tetragonal YAuZnAl2 [#107] / HSE12s / electronic density of states near the Fermi level (within about 0.2 eV): 0.332 states/eV per atom
MgZrNi4 [F-43m] / LAK / electronic density of states near the Fermi level (within about 0.2 eV): 0.633 states/eV per atom
hexagonal ZrSi2 [#181] / rSCAN / electronic density of states near the Fermi level (within about 0.2 eV): 0.408 states/eV per atom
trigonal SrPbCu2O2S2 [#156] / r²SCAN+rVV10 / electronic density of states near the Fermi level (within about 0.2 eV): 0.730 states/eV per atom
ScGeSbTe4 [R3m] / optB86b-vdW / electronic density of states near the Fermi level (within about 0.2 eV): 0.120 states/eV per atom
tetragonal LiCu2BiS4 [#121], +1.5% (001) biaxial strain, out-of-plane dimension fixed / DFT (PBEsol) / electronic density of states near the Fermi level (within about 0.2 eV): 0.479 states/eV per atom / strain energy: 3.134 meV per atom / mean in-plane stress (negative in compression): 1.584 GPa
trigonal Pd4CuIn [#156] / HSE06 hybrid DFT / electronic density of states near the Fermi level (within about 0.2 eV): 0.460 states/eV per atom / spin polarization P close to the Fermi level: -36.49 %
HfZr3Au2 [P4mm] / r2SCAN meta-GGA / electronic density of states near the Fermi level (within about 0.2 eV): 0.413 states/eV per atom / orientationally averaged unscreened plasma frequency: 3.551 eV / bare in-plane plasma frequency ω_p,ab: 3.732 eV / c-axis unscreened plasma energy: 3.160 eV / ρ × λ (directional average): 20.97 10⁻¹⁶ Ω m² / bulk resistivity × MFP, basal plane: 19.32 10⁻¹⁶ Ω m²
cubic ScCuCoGa [#216], in the unit cell of ScIrCoGa / PBEsol+SOC / electronic density of states near the Fermi level (within about 0.2 eV): 0.758 states/eV per atom / highest spin moment of any atom: 0.162 μ_B / maximum on-site orbital magnetic moment (absolute value): 0.013 μ_B
tetragonal ScPt3Al2 [#123], in the unit cell of ScIr3Al2 / DFT (PBEsol) / electronic density of states near the Fermi level (within about 0.2 eV): 0.402 states/eV per atom / orientationally averaged unscreened plasma frequency: 6.679 eV / bare in-plane plasma frequency ω_p,ab: 7.301 eV / c-axis unscreened plasma energy: 5.217 eV / ρ × λ (directional average): 9.104 10⁻¹⁶ Ω m² / bulk resistivity × MFP, basal plane: 7.487 10⁻¹⁶ Ω m²
trigonal BaScCu2Si2 [#164] / r²SCAN+SOC / electronic density of states near the Fermi level (within about 0.2 eV): 0.365 states/eV per atom
rhombohedral TiTa4 [#166], (0001) in-plane biaxial strain of -1.2% / PBEsol+SOC / electronic density of states near the Fermi level (within about 0.2 eV): 1.581 states/eV per atom
cubic Co7In [#225], in the unit cell of Rh7In / HSE06 hybrid DFT / electronic density of states near the Fermi level (within about 0.2 eV): 0.393 states/eV per atom / spin polarization P close to the Fermi level: -58.53 % / highest spin moment of any atom: 2.076 μ_B
D03 Fe3Al, (111) in-plane biaxial strain of +3.6% / r²SCAN+SOC / electronic density of states near the Fermi level (within about 0.2 eV): 0.720 states/eV per atom / highest spin moment of any atom: 2.674 μ_B / maximum on-site orbital magnetic moment (absolute value): 0.070 μ_B; vs expt.: unstrained Fe3Al (D03, Fm-3m): ordered moment 1.46 μB (for Fe, Fe1 site)
monoclinic La4SnGe3 [#8], -3% (010) biaxial strain, out-of-plane dimension fixed / TASK / electronic density of states near the Fermi level (within about 0.2 eV): 0.716 states/eV per atom
rhombohedral Ti2AgAl3 [#166] / DFT (PBEsol) / electronic density of states near the Fermi level (within about 0.2 eV): 0.926 states/eV per atom / spin polarization P close to the Fermi level: -9.60 % / modulus of rigidity (Hill average): 85.06 GPa / E_Hill: 207.1 GPa / elastic constant C11: 229.3 GPa / elastic constant C12: 58.37 GPa
tetragonal ScAg2Ga [#123] / TM / electronic density of states near the Fermi level (within about 0.2 eV): 0.435 states/eV per atom / average band velocity magnitude at E_F: 5.348 10⁵ m/s
cubic TiAgAl2 [#225] / DFT (PBEsol) / electronic density of states near the Fermi level (within about 0.2 eV): 0.858 states/eV per atom / average band velocity magnitude at E_F: 2.785 10⁵ m/s / modulus of rigidity (Hill average): 31.17 GPa / E_Hill: 85.37 GPa / elastic constant C11: 129.7 GPa / elastic constant C12: 98.53 GPa
orthorhombic SnPb3C2Ge2 [#25], +1.6% (001) biaxial strain, out-of-plane dimension fixed / r2SCAN meta-GGA / electronic density of states near the Fermi level (within about 0.2 eV): 0.267 states/eV per atom / strain energy: 5.342 meV per atom / mean in-plane stress (negative in compression): 2.112 GPa
tetragonal Sn2CuIn [#123] / DFT (PBEsol) / electronic density of states near the Fermi level (within about 0.2 eV): 0.433 states/eV per atom / average band velocity magnitude at E_F: 10.65 10⁵ m/s / modulus of rigidity (Hill average): 5.06 GPa / E_Hill: 14.77 GPa / elastic constant C11: 67.45 GPa / elastic constant C12: 65.87 GPa
orthorhombic Hf2PtAl3 [#65], in the unit cell of Ti2PtAl3 / TM / electronic density of states near the Fermi level (within about 0.2 eV): 0.500 states/eV per atom
orthorhombic V5Ga [#65] / MS-B86bl / electronic density of states near the Fermi level (within about 0.2 eV): 1.030 states/eV per atom
orthorhombic HfSn2 [#63], -2.25% (001) biaxial strain, out-of-plane dimension fixed / r2SCAN meta-GGA / electronic density of states near the Fermi level (within about 0.2 eV): 0.312 states/eV per atom / strain energy: 14.72 meV per atom / mean in-plane stress (negative in compression): -4.848 GPa
cubic Ni6In2N [#225] / r²SCAN+SOC (remark: doubtful: the average over energy may be far from the value at the Fermi level itself, and can even change the other way) / electronic density of states near the Fermi level (within about 0.2 eV): 0.576 states/eV per atom